Simulation summary

[DFT (PBE)] BaSrTi2O6 (P4mm), N substituting for O (site 2 of 4), 1 in 24 (remark: doubtful): largest spin moment on one atom = 0.406 μB
[PBE0] NiO8ICl (R3), 2D form, layer count 1: largest spin moment on one atom = 1.724 μB
[HSE03] InCr3O4Cl4, 2D form: largest spin moment on one atom = 2.523 μB
[DFT (r2SCAN)] Na4Ni2AlGaF14 (C2/m) (remark: not the ground state): largest spin moment on one atom = 1.720 μB